Computed values

CNb₂S MAX phase
functional: DFT-r2SCAN
resistivity–mean free path product along the worst axis: 27.8 ×10⁻¹⁶ Ω m²

CoNiSi₄ (P4/mmm)
functional: DFT-r2SCAN
resistivity–mean free path product along the worst axis: 16.0 ×10⁻¹⁶ Ω m²

Cu₄Ge₂ScSi₂Y₂ (Immm)
functional: DFT-r2SCAN
resistivity–mean free path product along the worst axis: 58.0 ×10⁻¹⁶ Ω m²

Rh4Pt5Cu (P4/mmm)
functional: DFT-r2SCAN
resistivity–mean free path product along the worst axis: 10.5 ×10⁻¹⁶ Ω m²
spin polarization P of the electric current: 3 %

HfTiZn₂ (P4/mmm)
functional: DFT-r2SCAN
resistivity–mean free path product along the worst axis: 23.8 ×10⁻¹⁶ Ω m²

CrSe₆Ta₂ (C2/m)
functional: r2SCAN+rVV10
resistivity–mean free path product along the worst axis: 330 ×10⁻¹⁶ Ω m²
spin polarization P of the electric current: -38 %

Au₃BiCa (Cmcm)
functional: DFT-r2SCAN
resistivity–mean free path product along the worst axis: 20.4 ×10⁻¹⁶ Ω m²

AgOY (P4/nmm)
functional: DFT-r2SCAN
resistivity–mean free path product along the worst axis: 334 ×10⁻¹⁶ Ω m²

Y2Co2GeSiC (Cm)
functional: DFT-r2SCAN
resistivity–mean free path product along the worst axis: 36.6 ×10⁻¹⁶ Ω m²

Ca₄PdZn₃ (Pmm2)
functional: DFT-r2SCAN
resistivity–mean free path product along the worst axis: 26.0 ×10⁻¹⁶ Ω m²

CoCr₂Ir (P4/mmm)
functional: DFT-r2SCAN
resistivity–mean free path product along the worst axis: 6.99 ×10⁻¹⁶ Ω m²
spin polarization P of the electric current: -6 %

PdAg5Zn6 (Immm)
functional: DFT-r2SCAN
resistivity–mean free path product along the worst axis: 10.2 ×10⁻¹⁶ Ω m²

Ca₄GeZn₃ (R-3m)
functional: DFT-r2SCAN
resistivity–mean free path product along the worst axis: 14.4 ×10⁻¹⁶ Ω m²

AsBiSc₄Se₂ (P2/m)
functional: DFT-r2SCAN
resistivity–mean free path product along the worst axis: 26.9 ×10⁻¹⁶ Ω m²

Ag2Au (C2/m)
functional: DFT-r2SCAN
resistivity–mean free path product along the worst axis: 11.1 ×10⁻¹⁶ Ω m²

Mn₃MoPt₁₂ (P4/mmm)
functional: DFT-r2SCAN
resistivity–mean free path product along the worst axis: 20.2 ×10⁻¹⁶ Ω m²
spin polarization P of the electric current: 14 %

CaLaFe2Ge4 (P1)
functional: DFT-r2SCAN
resistivity–mean free path product along the worst axis: 67.8 ×10⁻¹⁶ Ω m²

Ba₆NP₂S (P2₁/c)
functional: r2SCAN+rVV10
resistivity–mean free path product along the worst axis: 171 ×10⁻¹⁶ Ω m²
spin polarization P of the electric current: 73 %

Y2Pd4InGa3 (P-4m2)
functional: DFT-r2SCAN
resistivity–mean free path product along the worst axis: 19.9 ×10⁻¹⁶ Ω m²

Hf₂RuV₃ (P6₃/mmc)
functional: DFT-r2SCAN
resistivity–mean free path product along the worst axis: 34.1 ×10⁻¹⁶ Ω m²

Ga₂Nb₅Sb (I4/mcm)
functional: DFT-r2SCAN
resistivity–mean free path product along the worst axis: 39.8 ×10⁻¹⁶ Ω m²

Ba₅Mg₃ (P4/mmm)
functional: DFT-r2SCAN
resistivity–mean free path product along the worst axis: 115 ×10⁻¹⁶ Ω m²
spin polarization P of the electric current: -5 %

Ge₃La₂Ni₄Zn (P-4m2)
functional: DFT-r2SCAN
resistivity–mean free path product along the worst axis: 25.5 ×10⁻¹⁶ Ω m²

Y2Ti3Ge4 (P21/c)
functional: DFT-r2SCAN
resistivity–mean free path product along the worst axis: 33.9 ×10⁻¹⁶ Ω m²
spin polarization P of the electric current: 14 %